{"formula": "rhombohedral Sb₂S₃", "sg": "R3̄m", "case": "As(S) center (3-fold site), 1 out of 21", "xc": "rev-vdW-DF2", "substitution energy E_sub [eV]": 1.12}
{"formula": "trigonal Cd₄Mg₂S₅Se", "sg": "P3m1", "case": "Ag(Mg) center (next to 1 S and 3 Se), 1 out of 6", "xc": "PBE", "substitution energy E_sub [eV]": 3.30}
{"formula": "tetragonal WSiO₄", "sg": "I4̄m2", "case": "Sb(W) center, 1 out of 4", "xc": "PBEsol", "remark": "doubtful: it includes the strain energy of another functional's geometry", "substitution energy E_sub [eV]": 0.77}
{"formula": "orthorhombic tungsten titanium silicide WTi₃Si₄", "sg": "Pmm2", "case": "Mn(Ti) center (site 1 of 3), 1 out of 12", "xc": "r2SCAN+rVV10", "remark": "doubtful: it includes the strain energy of another functional's geometry", "substitution energy E_sub [eV]": 1.00}
{"formula": "trigonal ordered ScTe₀.₅Se₀.₅", "sg": "P3m1", "case": "S(Te) center (site 2 of 3), 1 out of 9", "xc": "r²SCAN", "remark": "doubtful: it includes the strain energy of another functional's geometry", "substitution energy E_sub [eV]": -1.60}
{"formula": "TiSnO4", "sg": "I-4m2", "case": "Ta substituting for Sn, 1 in 5", "xc": "PBE", "substitution energy E_sub [eV]": -3.78}
{"formula": "HfTi3Si3Ge", "sg": "Pm", "case": "Ta substituting for Ti (site 3 of 3), 1 in 12", "xc": "r2SCAN+D3(BJ)-ATM", "remark": "doubtful: it includes the strain energy of another functional's geometry", "substitution energy E_sub [eV]": 0.66}
{"formula": "tetragonal ordered Sc₀.₂₅In₀.₅Al₀.₂₅N", "sg": "P4̄2m", "case": "Si(Al) center, 1 out of 4", "xc": "r²SCAN", "remark": "doubtful", "substitution energy E_sub [eV]": 1.14}